Calculations on InSn2Bi (space group P4/mmm) with r2SCAN+rVV10 yield a CIE L* of 91, a CIELAB a* of 2, a b* value of -3 and a chroma C* of 3.
Calculations on RaPbF$_6$ (space group R$\bar{3}$) with r2SCAN yield a rigidity modulus of 22.0 GPa, a Young's modulus E of 55.5 GPa, a transverse contraction ratio of 0.26, a density of 7.14 g cm⁻³, a B of 38.2 GPa and a Ranganathan–Ostoja-Starzewski anisotropy index of 1.5.